{"formula": "Sr2SnTiO6", "sg": "Fm-3m", "case": "-1.2% uniaxial strain along [110]", "xc": "RPBE", "calculated band gap [eV]": 3.21}
{"formula": "Mo3ReS5Se3", "sg": "P3m1", "xc": "GFN1-xTB (tight binding)", "remark": "doubtful: it relaxed to a cell whose proportions differ from the given one's by over 8%", "V/N [Å³ per atom]": 18.4}